Simulation summary

- SiI$_2$ [Pnma, #62], (101) surface: r²SCAN+rVV10 surface energy σ 0.12 J/m²
- TiGa$_2$Li$_2$GeO$_8$ [P2$_1$2$_1$2$_1$, #19], (001) surface: DFT-r2SCAN surface energy σ 0.83 J/m²
- Gd2Ge2O7 [P41212]: DFT-r2SCAN formation energy per atom -2.78 eV/atom
- WBa$_4$N$_4$ [C2/c, #15]: DFT-r2SCAN ρ 6.45 g/cm³, energy of cohesion 4.82 eV/atom
- Al$_2$Sc$_5$Li [P4/mmm, #123]: DFT-r2SCAN formation energy per atom -0.19 eV/atom
- CdMg$_2$Te$_3$ [Pnnm, #58]: DFT-HSE06 calculated energy gap 2.66 eV
- Hf2Tl2N [P-3m1]: DFT-r2SCAN cell volume per atom 19.1 Å³/atom
- MoB6O12 [R-3]: r²SCAN+rVV10 bulk modulus K 55 GPa